amorphous Si3N4 with 4.3×10¹⁴ cm⁻² NH2 and 4.3×10¹⁴ cm⁻² NH, reaction N-H* + Ge2H6 → N-GeH2(GeH3)* + H2, 1.16 nm² cell, gas at 10 Pa | transition-state theory on r2SCAN+rVV10 (remark: this method missed its lab check on sticking probabilities; its edge-sharing tetrahedra may be unusually reactive; one patch of a glass that a learned potential made; the slab has a lower form; with estimated vibrations) | log10(ν / s⁻¹) of the reaction out of the adsorbed state at 250 °C 12.8 | log10 k_fwd (k_fwd in s⁻¹, adsorbed reactant) at 250 °C -5.0
acid hydrolysis of the Si–N bond in the silicon nitride cluster model Si(NHSiH3)(NH2)2-NHSiH3 by H3O⁺ in aqueous solution, 3 further explicit waters, etchant at 1 mol/L, associative path | ωB97M-V/SMD//B3LYP-D4 (remark: this method missed its lab check; probably overstates the barrier, as another protonated group would leave first; ωB97M-V's Si-N barriers are far below those from measured etch rates) | ΔG‡(25 °C, largest rise from reactants or any earlier minimum) 66.8 kJ mol⁻¹ | lg(k/s⁻¹) per bond from Eyring theory at 25 °C and c(etchant) = 1 mol/L 1.1
the gas-phase dissociation Ta(O)Me3 → TaMe3 + O | B2GP-PLYP-D3(BJ)//ωB97X-D3(BJ) (remark: not checked against measurements; a ground state's spin is unsure) | ΔE_diss(0 K) 8.84 eV
Mo (molybdenum) [Im-3m], interstitial F diffusion, under 1 bar of F2, as if the solution stayed dilute and no compound formed | r2SCAN+rVV10 + harmonic transition-state theory on rescaled r2SCAN geometries and vibrations (remark: not checked against measurements) | log₁₀ of the permeability Φ (atoms m⁻¹ s⁻¹) at 100 °C -4.2 | log₁₀ of the permeability Φ (atoms m⁻¹ s⁻¹) at 400 °C 5.6 | log₁₀ of the permeability Φ (atoms m⁻¹ s⁻¹) at 800 °C 10.2
gas-phase Si(CF3)4 fragmentation yielding Si(CF3)3 and CF3 | B2GP-PLYP-D3(BJ)//ωB97X-D3(BJ) (remark: not checked against measurements) | ΔE_diss(0 K) 3.46 eV
dissociative electron capture by gaseous ZrF(OH)3 to give Zr(OH)3 + F⁻ | ωB97M-V//ωB97X-D3(BJ) (remark: not checked against measurements) | 0 K thermochemical threshold energy 3.36 eV
wurtzite Al0.67Sc0.33N(0001) thin-film capacitor with its top and bottom Nb(110) electrodes shorted together, 8 cation planes thick, ordered alloy with zigzag chains of the rarer cation, bcc Nb strained to fit the film, abrupt single-domain model | r2SCAN+rVV10 (remark: this method missed its lab check; the electrode is strained by up to 5.1%; includes any change in the interface's bonding) | change in electron barrier height on polarisation reversal (pointing away from the electrode minus towards it) -0.11 eV | electron barrier change ΔΦ_n upon switching, scaled to the thick-film limit (polarization away from the electrode minus toward it) -0.11 eV | effective interfacial screening length -0.005 angstrom
a-InGaZnO4 cooled at a rate of 270 × 10¹² K/s, O atom (bonded to 1 In and 2 Ga; 3.22 Å from the defect) (the higher in coupling of 2 such) at interstitial H (charge -1; as H on metal; nearest metals Zn at 1.7 Å, In at 1.9 Å, Ga at 2.9 Å, In at 3.1 Å and Ga at 3.5 Å) | LAK on r2SCAN geometries (remark: such values missed their lab check; a learned potential made the glass; usually not the lowest form at this charge; includes a lasting rearrangement of the glass) | NQCC C_Q for ¹⁷O 4.71 MHz
methylated a-SiO2 (SiOCH model) with 2.8 Si-CH3 and 1.4 OH per nm², reaction O-H* + Hf(OiPr)4 → O-Hf(OiPr)3* + iPrOH (Hf(OiPr)4 = tetraisopropoxohafnium), 1.45 nm² cell, gas at 10 Pa | transition-state theory on r2SCAN+rVV10 (remark: this method missed its lab check on sticking probabilities; one patch of a glass that a learned potential made; the slab may have a lower form) | Arrhenius activation energy of the surface reaction starting from the adsorbed state at 250 °C 0.12 eV | log10(ν / s⁻¹) of the reaction out of the adsorbed state at 250 °C 13.1 | log10 k_fwd (k_fwd in s⁻¹, adsorbed reactant) at 250 °C 11.9 | lg(k_rev/s⁻¹), T = 250 °C 7.4 | log10 of the reaction probability per surface collision at 250 °C 0.0
the gas-phase ion-pair formation e⁻ + SiCl2(NH3) → SiCl(NH3)⁺ + Cl⁻ + e⁻ | B2GP-PLYP-D3(BJ)//ωB97X-D3(BJ) (remark: not checked against measurements) | 0 K thermochemical threshold energy 7.03 eV
interstitial hydrogen in amorphous indium gallium zinc oxide (In:Ga:Zn = 3:2:1), charge +1, as a hydroxyl whose O is bonded to In at 2.09 Å, In at 2.19 Å, with the next O 1.79 Å from H | DFT (r2SCAN) (remark: a learned potential made the glass; this method's wavenumbers just missed their lab check) | harmonic O-H stretching frequency 3341 cm^-1 | O-H bond length 0.985 angstrom | q_Bader(H) 0.61 e
gaseous [WOF4]2 | PBE0-D3(BJ) | W-O bond length (central atom to ligand) 1.663 angstrom | r_min(W–F), centre to ligand 1.827 angstrom | max. W-F bond length (central atom to ligand) 2.399 angstrom | q_IAO of the central W 2.27 e | Bader charge of the central W atom 3.31 e | internuclear distance between the central atoms 3.581 angstrom
gaseous Ru(allyl)(CO)⁺, singlet, cation of: (allyl)(carbonyl)ruthenium | PBE0-D3(BJ)//ωB97X-D3(BJ) | triplet energy relative to the singlet (without ZPE) 0.29 eV
gaseous InH(OH2), name: aquahydridoindium | CCSD(T)//ωB97X-D3(BJ) (remark: not checked against measurements) | IE_v 7.70 eV | adiabatic ionisation potential (AIP) 7.25 eV | AEA (anion consists of loosely bound fragments) 0.44 eV | VDE of the anionic complex of weakly interacting fragments 0.66 eV
unsupported (100) nanosheet comprising 4 cationic layers of orthorhombic Pca21-ZrO2, polar axis c, with 2 × (O replaced by 2 F) on each face per 26 Å² cell | r2SCAN+rVV10 (remark: not checked against measurements) | mean cation Bader charge Q_B in cation layer 1 from the surface, averaged over the upper and lower faces 2.77 e | mean cation Bader charge Q_B in cation layer 2 from the surface, averaged over the upper and lower faces 2.68 e
ordered Hf0.5Zr0.5O2 [Pc], F atom occupying an O lattice site, an ordered alloy, in its lowest form at each charge | DD-r2SCAN (remark: its two charges lie on unlike sites or axes; not checked against measurements) | (1+/0) CTL above the VBM 5.71 eV | pressure coefficient of ε(+1/0) − E_V 17 meV/GPa | pressure coefficient of the (+1/0) transition level relative to the conduction band, as depth below the CBM -3 meV/GPa